non-crystalline In–Ga–Zn oxide with [In]:[Ga]:[Zn] = 3:1:2, O atom (bonded to 2 In, 1 Ga and 1 Zn; 3.30 Å from the defect) at an O vacancy (charge +2; the missing O was bonded to 1 In, 2 Ga and 1 Zn; nearest metals Zn at 2.0 Å, In at 2.1 Å, Ga at 2.2 Å, Ga at 2.3 Å and In at 3.7 Å) / LAK on r2SCAN geometries (remark: such values missed their lab check; a learned potential made the glass; includes a lasting rearrangement of the glass) / ¹⁷O C_Q -1.71 MHz
homogeneous gas-phase silylation step Ga(C2H5)3 + Si2H6 → Ga(C2H5)2(SiH3) + SiH3CH2CH3 / PBE0-D3(BJ)//ωB97X-D3(BJ) (remark: not checked against measurements) / enthalpy of reaction at 298 K -27.5 kJ/mol
the gas-phase reaction Hf(CH3O)3Cp + SiH(OSiH3)3 → Hf(Si(OSiH3)3)(CH3O)2Cp + CH3OH, second reactant: a molecular model of a hydride; surface modeled: silica / PBE0-D3(BJ)//ωB97X-D3(BJ) (remark: not checked against measurements) / singlet TS enthalpy relative to isolated reactants (T = 298 K) 132.9 kJ/mol
amorphous HfO2 with 6.7 OH per nm², reaction O-H* + MoCl5 → O-MoCl4* + HCl at a full inhibitor layer of acetic acid (bound by AcOH + OH* → C2H3O2* + H2O; 6.7 per nm²), less one molecule per cell,, 1.19 nm² cell / r2SCAN+rVV10 (remark: not checked against measurements; a surface atom is drawn up, over an unknown barrier; from a constrained structure, not a true saddle; one patch of a glass that a learned potential made) / transition-state energy relative to the separated reactants 1.44 eV / reaction barrier from the adsorbed state 2.93 eV / inhibitor-induced shift in transition-state energy (inhibited minus uninhibited surface, each at its best site) 3.39 eV
isolated neutral Ir–Bi atom pair, lowest electronic state found, spin-unrestricted / scalar-relativistic r2SCAN / excess of α over β electrons at an interatomic distance of 0.45 Å 2 / excess of α over β electrons at an interatomic distance of 0.6 Å 2 / excess of α over β electrons at an interatomic distance of 0.7 Å 2 / excess of α over β electrons at an interatomic distance of 0.8 Å 2 / excess of α over β electrons at an interatomic distance of 0.9 Å 2 / excess of α over β electrons at an interatomic distance of 1 Å 2
tetragonal polymorph of Hf0.5Zr0.5O2 (P42/nmc) with 3.12% of its cation sites taken by In and 3.12% by Ta, stress-free, one quasi-random Hf15Zr15InTaO64 cell / hybrid DFT (HSE06) (remark: the same calculation in r2SCAN+rVV10 missed its lab check; the cell is held, and may deform if free) / average low-frequency dielectric constant at constant strain 74.2 / smallest principal static relative permittivity, strain-clamped 18.0 / middle eigenvalue of the static dielectric tensor at fixed strain 86.4 / largest principal static dielectric constant at fixed strain 118.2
adlayer of TaCp on N-terminated ε-TaN(10-11), 1.96 nm² cell / r2SCAN+rVV10//rev-vdW-DF2 (remark: not checked against measurements) / mean energy of formation per adsorbate from Ta(s), CH4(g) and H2(g) at 3.6 per nm² 4.58 eV / mean energy of formation per adsorbate from Ta(s), CH4(g) and H2(g) at 4.1 per nm² 4.72 eV
the gas-phase dissociative electron attachment e⁻ + Hnacnac → CH3NC(CH3)CHCCH3 + NHMe⁻, parent molecule: N,N'-dimethyl-2,4-pentanediimine (enamine) / ωB97M-V//ωB97X-D3(BJ) (remark: not checked against measurements) / reaction threshold energy from thermochemistry at 0 K 4.05 eV
non-crystalline In–Ga–Zn oxide with [In]:[Ga]:[Zn] = 4:1:1, O atom (neighbours In at 2.10 Å (which has 5 O), In at 2.12 Å (5 O), In at 2.12 Å (5 O), In at 2.52 Å (6 O); 2.74 Å from the defect) at an O vacancy (charge +2; the missing O was bonded to 3 In and 1 Zn; nearest metals In at 2.3 Å, In at 2.4 Å, In at 2.4 Å, Zn at 2.7 Å and Ga at 3.6 Å), 1 eV broadening, energy scale calibrated to ZnO's measured peak / r2SCAN with a full core hole (remark: such values missed their lab check; a learned potential made the glass; includes a lasting rearrangement of the glass) / O K-edge onset energy (σ = 0.25 Mb) 531.08 eV / O K-edge XAS centroid (528–548 eV) 538.24 eV / O K-edge XAS peak position (1st of 4 peaks) 533.2 eV / position of the 2nd of 4 oxygen K-edge absorption peaks 536.6 eV / O K-edge absorption peak energy (3rd of 4 peaks) 538.9 eV / X-ray absorption peak energy Ep (O K edge, 4th of 4 peaks) 542.3 eV
electron-impact cracking of NbOF2 gas to NbOF⁺ + F + 2e⁻ / r2SCAN-D4//ωB97X-D3(BJ) (remark: not checked against measurements) / reaction threshold energy from thermochemistry at 0 K 14.48 eV
gas-phase Al(NCO)2⁺ production via e⁻ + Al(NCO)3 → Al(NCO)2⁺ + NCO + 2e⁻ / ωB97M-V//ωB97X-D3(BJ) (remark: not checked against measurements) / reaction threshold energy from thermochemistry at 0 K 12.84 eV
reaction Al(CH3CH(CH2)CH3)(iPr-amd)* → Al(iPr-amd)* + CH3CH(CH2)CH3* on Al/Co-terminated CoAl(110), iPr-amd: N,N'-diisopropylacetamidinate / harmonic transition-state theory on rev-vdW-DF2 (remark: this method missed its lab check on barriers) / log₁₀ of the forward rate constant kf (s⁻¹) at 200 °C 13.0 / log₁₀ of the forward rate constant kf (s⁻¹) at 300 °C 13.1 / log₁₀ of the forward rate constant kf (s⁻¹) at 400 °C 13.1 / log10 of the reverse rate constant in s⁻¹ at 300 °C, per site at unit coverages 7.5